Calculated properties

Lu6WO12 (space group #148), Lu_i | HSE (remark: further charges may be stable) | (2+/3+) CTL above the VBM: 2.78 eV | (2+/3+) CTL below the CBM: 1.54 eV | (+/2+) CTL above the VBM: 3.61 eV | (+/2+) CTL below the CBM: 0.71 eV